Simulation summary

* P213 CoSi(100) on P63mc CdS(11-20): r2SCAN+rVV10 shortest film–substrate distance 2.23 Å, interface dipole -0.250 eV
* P2/c ZnWO4(010) on Pmc21 ScAlN2(110) [wurtzite (10-10)]: r2SCAN+rVV10 with HSE06 band edges VBO (ZnWO4 relative to ScAlN2) -2.47 eV, CBO (ZnWO4 relative to ScAlN2) -2.34 eV